DFT results

- Ca$_{2}$CuAuO$_{4}$ (P4/mmm, #123): DFT (PBEsol) elastic constant C33 153.2 GPa, elastic constant C44 0.84 GPa, Poisson's ratio (Hill average) 0.407
- TaIr$_{5}$Al$_{4}$ (P4/mmm, #123): DFT (PBEsol) elastic constant C33 401.9 GPa, elastic constant C44 153.8 GPa, Poisson's ratio (Hill average) 0.271, longitudinal speed of sound in a polycrystal 5.448 km/s, transverse speed of sound in a polycrystal 3.055 km/s, elastic Debye temperature 422.2 K
- BaPdZn$_{2}$Si (I4mm, #107): DFT (PBEsol) elastic constant C33 112.8 GPa, elastic constant C44 35.84 GPa, Poisson's ratio (Hill average) 0.339, longitudinal speed of sound in a polycrystal 4.037 km/s, transverse speed of sound in a polycrystal 1.993 km/s, elastic Debye temperature 245.5 K
- IrIn$_{2}$ (P$\bar{6}$2m, #189): DFT (PBEsol) elastic constant C33 113.6 GPa, elastic constant C44 56.05 GPa, Poisson's ratio (Hill average) 0.366, longitudinal speed of sound in a polycrystal 3.753 km/s, transverse speed of sound in a polycrystal 1.724 km/s, elastic Debye temperature 216.7 K
- ZrAg5 (P4/mmm): DFT (PBEsol) elastic constant C33 150.3 GPa, elastic constant C44 61.69 GPa, Drude plasma energy (mean over directions) 5.624 eV, Drude plasma energy (in the basal plane) 6.029 eV, Drude plasma energy (along c) 4.711 eV, resistivity times mean free path, ρλ (mean over directions) 11.28 10⁻¹⁶ Ω m²
- BePbZn2S4 (I-42m): B3LYP+SOC elastic constant C33 60.92 GPa, elastic constant C44 20.81 GPa, Poisson's ratio (Hill average) 0.400, longitudinal speed of sound in a polycrystal 4.112 km/s, transverse speed of sound in a polycrystal 1.677 km/s, elastic Debye temperature 201.8 K
- Ba2HFI2 (P-4m2): DFT (PBEsol) elastic constant C33 36.89 GPa, elastic constant C44 20.34 GPa, Poisson's ratio (Hill average) 0.270, longitudinal speed of sound in a polycrystal 3.183 km/s, transverse speed of sound in a polycrystal 1.787 km/s, elastic Debye temperature 196.2 K
- strontium metatantalate (P$\bar{3}$1m, #162): DFT (PBEsol) elastic constant C33 97.14 GPa, elastic constant C44 38.35 GPa, Poisson's ratio (Hill average) 0.306, longitudinal speed of sound in a polycrystal 4.817 km/s, transverse speed of sound in a polycrystal 2.545 km/s, elastic Debye temperature 348.7 K